DFT results

## alpha-quartz GeO₂, pair made of an Y dopant on a Ge site and an Y dopant on a Ge site, charge -1, spin 1/2, about C1 symmetry, nucleus: O with 2 Ge at 1.74 to 1.75 Å, 2.65 Å from the atom with the most spin
DD-PBE0 on HSE06 geometries results
remark: this charge is never the stable one
isotropic hyperfine interaction with the oxygen-17 nucleus: -2.49 MHz
¹⁷O anisotropic HFCC A_aniso (A∥ = A_iso + 2A_aniso): -5.58 MHz
oxygen-17 quadrupole coupling constant (QCC): -7.74 MHz
spin density integrated over the atom's Voronoi cell: 0.027 electrons

## sapphire (Al₂O₃), pair made of a F dopant on an O site and a Ge dopant on an Al site, charge -1, spin 1/2, about C1 symmetry, nucleus: O with 4 Al at 1.88 to 1.96 Å, 2.91 Å from the atom with the most spin
r2SCAN on HSE06 geometries results
remark: this charge is never the stable one; in a test radical the isotropic part was over 25% off the all-electron value
isotropic hyperfine interaction with the oxygen-17 nucleus: -58.4 MHz
¹⁷O anisotropic HFCC A_aniso (A∥ = A_iso + 2A_aniso): -5.64 MHz

## monoclinic ZrO₂ in P2₁/c, #14, Fe dopant on a Zr site, charge -2, spin 2, about C1 symmetry, nucleus: O with 2 Zr at 2.00 to 2.03 Å and 1 Fe at 2.15 Å, 2.15 Å from the atom with the most spin
r2SCAN on HSE06 geometries results
remark: in a test radical the isotropic part was over 25% off the all-electron value
isotropic hyperfine interaction with the oxygen-17 nucleus: -10.7 MHz
¹⁷O anisotropic HFCC A_aniso (A∥ = A_iso + 2A_aniso): -2.28 MHz

## HfZrO₄ in Pc, #7, pair made of a N dopant on an O site and an Y dopant on a Hf site, polar orthorhombic phase, Hf and Zr in alternate (001) planes, charge +3, spin 1/2, on the O site with 2 Hf and 1 Zr at a mean 2.11 Å, about C1 symmetry, nucleus: O with 1 N at 1.35 Å, 1 Hf at 2.23 Å, 1 Zr at 2.34 Å and 1 Y at 2.45 Å, 1.35 Å from the atom with the most spin
DFT-HSE06 results
isotropic hyperfine interaction with the oxygen-17 nucleus: -17.4 MHz
¹⁷O anisotropic HFCC A_aniso (A∥ = A_iso + 2A_aniso): -24.0 MHz
oxygen-17 quadrupole coupling constant (QCC): -12.3 MHz
asymmetry of the EFG tensor: 0.19
spin density integrated over the atom's Voronoi cell: 0.128 electrons
spin-up minus spin-down s occupation in the atom's PAW sphere: 0.003 electrons

## HfO2 in Pca21, Zr on Hf's site next to interstitial O, charge +1, spin 1/2, about C1 symmetry, nucleus: O with 1 O at 1.31 Å, 1 Hf at 2.14 Å and 1 Zr at 2.20 Å, part of the defect and with the most spin
DFT-HSE06 results
remark: this charge is never the stable one; the electron may be partly the host's own
isotropic hyperfine interaction with the oxygen-17 nucleus: -44.5 MHz
¹⁷O anisotropic HFCC A_aniso (A∥ = A_iso + 2A_aniso): -89.6 MHz
spin density integrated over the atom's Voronoi cell: 0.492 electrons
spin-up minus spin-down s occupation in the atom's PAW sphere: 0.008 electrons
l = 1 component of the spin population in the atom's PAW sphere: 0.426 electrons

## rutile SnO₂, Y dopant on a Sn site, charge +1, spin 1, about C2v symmetry, nucleus: O with 2 Sn at 2.16 Å and 1 Y at 2.40 Å, with the most spin, mean of 2 alike
DD-PBE0 on HSE06 geometries results
isotropic hyperfine interaction with the oxygen-17 nucleus: -25.1 MHz
¹⁷O anisotropic HFCC A_aniso (A∥ = A_iso + 2A_aniso): -65.3 MHz
oxygen-17 quadrupole coupling constant (QCC): -14.0 MHz
spin density integrated over the atom's Voronoi cell: 0.892 electrons

## bixbyite In₂O₃ in Ia3̄, #206, Se dopant on an O site, charge +1, spin 1/2, about C1 symmetry, nucleus: O with 4 In at 2.17 to 2.26 Å, 3.31 Å from the atom with the most spin
DFT-HSE06 results
remark: this charge is never the stable one
isotropic hyperfine interaction with the oxygen-17 nucleus: -16.1 MHz
¹⁷O anisotropic HFCC A_aniso (A∥ = A_iso + 2A_aniso): -6.01 MHz
oxygen-17 quadrupole coupling constant (QCC): 2.28 MHz
asymmetry of the EFG tensor: 0.30
spin density integrated over the atom's Voronoi cell: 0.037 electrons
spin-up minus spin-down s occupation in the atom's PAW sphere: 0.002 electrons

## monoclinic Ga₂O₃, pair made of a Ca dopant on a Ga site and a N dopant on an O site, charge +3, spin 1/2, on the O site with 3 Ga at a mean 1.91 Å and the Ga site with 6 O at a mean 2.00 Å, about C1 symmetry, nucleus: O with 1 N at 1.33 Å and 1 Ga at 2.02 Å, 1.33 Å from the atom with the most spin
r2SCAN on HSE06 geometries results
remark: in a test radical the isotropic part was over 25% off the all-electron value
isotropic hyperfine interaction with the oxygen-17 nucleus: -26.9 MHz
¹⁷O anisotropic HFCC A_aniso (A∥ = A_iso + 2A_aniso): -29.0 MHz

## C-type Y₂O₃, pair made of a Ca dopant on an Y site and a Zr dopant on an Y site, charge +1, spin 1/2, on the Y site with 6 O at a mean 2.28 Å and the Y site with 6 O at a mean 2.28 Å, about C1 symmetry, nucleus: O with 3 Y at 2.30 to 2.54 Å and 1 Ca at 2.50 Å, with the most spin
PBEsol on HSE06 geometries results
isotropic hyperfine interaction with the oxygen-17 nucleus: -15.8 MHz
¹⁷O anisotropic HFCC A_aniso (A∥ = A_iso + 2A_aniso): -69.0 MHz
oxygen-17 quadrupole coupling constant (QCC): -8.40 MHz
spin density integrated over the atom's Voronoi cell: 0.482 electrons

## alpha-quartz SiO₂ in P3₂21, #154, Ir dopant on a Si site, charge -1, spin 1, about C2 symmetry, nucleus: O with 2 Si at 1.60 to 1.62 Å, 4.34 Å from the atom with the most spin, mean of 2 alike
DD-PBE0 on HSE06 geometries results
isotropic hyperfine interaction with the oxygen-17 nucleus: -1.00 MHz
¹⁷O anisotropic HFCC A_aniso (A∥ = A_iso + 2A_aniso): -0.31 MHz
oxygen-17 quadrupole coupling constant (QCC): -5.06 MHz
spin density integrated over the atom's Voronoi cell: 0.003 electrons

## MgO, Zr dopant on a Mg site, charge +1, spin 1/2, about D4h symmetry, nucleus: O with 6 Mg at 2.07 to 2.11 Å, 4.71 Å from the atom with the most spin, mean of 8 alike
DD-PBE0 on HSE06 geometries results
isotropic hyperfine interaction with the oxygen-17 nucleus: -0.97 MHz
¹⁷O anisotropic HFCC A_aniso (A∥ = A_iso + 2A_aniso): -0.20 MHz
oxygen-17 quadrupole coupling constant (QCC): 0.16 MHz
spin density integrated over the atom's Voronoi cell: 0.001 electrons

## ZnO, pair made of an Ag dopant on a Zn site and a N dopant on an O site, charge -1, spin 1/2, about C3v symmetry, nucleus: O with 4 Zn at 1.95 to 1.99 Å, 3.29 Å from the atom with the most spin, mean of 6 alike
r2SCAN on HSE06 geometries results
remark: in a test radical the isotropic part was over 25% off the all-electron value
isotropic hyperfine interaction with the oxygen-17 nucleus: 1.75 MHz
¹⁷O anisotropic HFCC A_aniso (A∥ = A_iso + 2A_aniso): -0.19 MHz